Computed values

Task: estimate the HSE06 result for ZrRu2SiGe in P4/mmm (1 + 1 superlattice).
Answer: theoretical bandgap energy 0.0 eV

Q: What does PBEsol give for rhombohedral strontium bismuth bromide Sr2BiBr in R-3m?
A: The volume is 36 Å³ per atom.